Simulation summary

c-silicon, vacancy neighboring a substitutional Ge impurity, charge +1, spin 1/2, about Cs symmetry, nucleus: Si with 4 Si at 2.36 Å, 5.92 Å from the atom with the most spin, mean of 2 alike | PBEsol on HSE06 geometries (remark: sensitive to the k-mesh) | Voronoi spin population of the atom 0.015 electrons
baddeleyite-type hafnium oxide, O vacancy neighboring Hf-site In, charge -2, spin 1/2, on the O site with 3 Hf at a mean 2.08 Å, about C1 symmetry, nucleus: Hf with 7 O at 2.04 to 2.26 Å, 3.57 Å from the atom with the most spin | DD-PBE0 on HSE06 geometries | Voronoi spin population of the atom 0.009 electrons
4H-SiC (space group P63mc), B on C's site, 4H polytype, charge +1, spin 1, on the quasi-cubic site of C, about Cs symmetry, nucleus: Si with 3 C at 1.86 to 1.89 Å and 1 B at 2.01 Å, 2.01 Å from the atom with the most spin, mean of 2 alike | r2SCAN on HSE06 geometries (remark: the ground state is unsure) | Voronoi spin population of the atom 0.073 electrons
beta-Si3N4 (space group P63/m), C on N's site, charge 0, spin 1/2, on the N site with 3 Si at a mean 1.73 Å, about C3h symmetry, nucleus: Si with 4 N at 1.73 Å, 4.32 Å from the atom with the most spin, mean of 6 alike | r2SCAN on HSE06 geometries | Voronoi spin population of the atom 0.001 electrons